{"compound": "zinc-blende ZnTe", "system": "defect pair of the Te vacancy and H at an interstitial site (V_Te–H_i), +1 charge state, C_2v configuration", "method": "DFT-r2SCAN", "⟨d(H–Zn)⟩ (defect H, 2 neighbors, 64-site cell, 1 k-point) [Å]": 1.791, "net integrated spin magnetization [μB]": 0}